Computed values

* ilmenite-type magnesium metastannate (R-3, rhombohedral): LDA calculated band gap 2.91 eV; vs lab value: MgSnO3 (phase not stated): optical gap 3.38 eV (film, direct allowed, spray-deposited from 1:1 Mg:Sn solution, annealed at 500 C, Tauc plot)
* spinel nickel thioindate: HSEsol calculated band gap 0.00 eV
* tetragonal MnCoGa2 (I4/mmm, tetragonal), under uniaxial strain of -2.25% in the [001] direction: PBEsol calculated band gap 0.00 eV
* tetragonal aluminum orthotantalate (P-4m2, tetragonal), external pressure of 16 GPa: r2SCANh calculated band gap 4.43 eV